Formula; Symmetry; Theory; Spin moment of Eu [μB]
EuAuSb; #194; r2SCANh; 6.95
EuIrGe3; #107; optB88-vdW; 6.71